First-principles data

With r²SCAN, we obtain for the (1-21) surface plane of Co₁₃Ir₂ (#2) (Co₁₃Ir₂-terminated, with Co₁₃Ir₂ beneath) an E_surf of 2.28 J/m2.
With r²SCAN, we obtain for the (0001) surface plane of ErAl₂Ge₂ (#164) (Al-terminated, with Ge beneath) an E_surf of 0.83 J/m2.
With r²SCAN, we obtain for the (11-20) surface plane of AlGeP (#156) (AlGeP-terminated, with AlGeP beneath) an E_surf of 1.08 J/m2.
With r²SCAN, we obtain for the (010) surface plane of Sc₅SbSe₅ (#12) (Sc₅SbSe₅-terminated, with Sc₅SbSe₅ beneath) an E_surf of 0.41 J/m2.
With r²SCAN, we obtain for the (100) surface plane of ZrCuSn₂ (#129) (ZrCuSn₂-terminated, with ZrCuSn₂ beneath) an E_surf of 1.30 J/m2.
Calculations on the (101) surface plane of Ti₂Rh (#139) (Ti-terminated, with Rh beneath) with r²SCAN yield an E_surf of 2.46 J/m2.
Calculations on the (001) surface plane of Zn₃Ta₂O₈ (#15) (terminated by a half-occupied layer of Zn, with 2 O beneath) with r²SCAN yield an E_surf of 1.02 J/m2.
With r²SCAN, we obtain for the (010) surface of La(CN2)F (Cmcm) (ending in F over La, 2 N and 2 C) an E_surf of 0.72 J/m2.
Calculations on the (11-20) surface plane of Chevrel-phase YMo₆S₈ (terminated by a half-occupied layer of S, with a half-occupied layer of S and Mo beneath) with r²SCAN yield an E_surf of 0.57 J/m2.
Calculations on the (001) surface plane of Bi₃SbSe₃ (#11) (BiSe₂-terminated, with 2 Bi beneath) with r2SCAN+rVV10 yield an E_surf of 0.24 J/m2.
Calculations on the (211) surface plane of Y₆Pt₁₃Ga₄ (#229) (terminated by a half-occupied layer of Ga, with Y beneath) with r²SCAN yield an E_surf of 1.68 J/m2.
With r²SCAN, we obtain for the (10-10) surface plane of YMgPd (#189) (Y-terminated, with Pd beneath) an E_surf of 1.22 J/m2.
Calculations on the (311) surface plane of rocksalt VN (terminated by a half-occupied layer of N, with V beneath) with r²SCAN yield an E_surf of 1.86 J/m2.
With r2SCAN+rVV10, we obtain for the (001) surface plane of Tl₂CO₃ (#12) (O-terminated, with Tl beneath) an E_surf of 0.25 J/m2.
With r²SCAN, we obtain for the (110) surface plane of RhTaO₄ (#109) (terminated by 2 O, with RhTa beneath) an E_surf of 1.56 J/m2.
With r²SCAN, we obtain for the (010) surface of Ba8SrMg2 (C2/m) (ending in Ba8SrMg2 over Ba8SrMg2) an E_surf of 0.31 J/m2.